Simulation summary

## CuAlTe2 (R3m), neutral Cu interstitial, 28-atom cell, from the pure elements
DFT-PBEsol results
ΔEf: 0.69 eV

## In2GaAl3P6 (Cm, #8), neutral V_Al defect (site 2 of 2), 36-atom supercell, referenced to the pure elements
PET-OMat-S (machine-learned potential) results
ΔEf: 4.82 eV

## InCu7O4 (C2/m, #12), neutral Cu_i defect, 24-atom supercell, referenced to the pure elements
DFT (LDA) results
remark: doubtful: it includes the strain energy of another functional's geometry
ΔEf: 1.00 eV

## rutile tin(IV) oxide, neutral V_Sn defect, O-rich limit, 24-atom supercell
MACE-MPA-0+D3(BJ) (machine-learned potential) results
ΔEf: 6.51 eV